First-principles data

crystal	symmetry	system	method	remark	result
triclinic NbCuO3F(010) surface	P-1, no. 2	O termination above Cu, from the bulk band edges	DFT-HSE06	-	electron affinity 4.43 eV
monoclinic ZnGaInO4	P2/m, no. 10	tin–vacancy complex (SnGa–VGa), long-range-ordered alloy	DFT-HSE06	the host may rearrange around Sn_Ga–v_Ga(+1); the host may rearrange around v_Ga(0); v_Ga can rearrange into a lower defect	binding energy (positive if they attract) (Fermi level at the valence band's top) 0.38 eV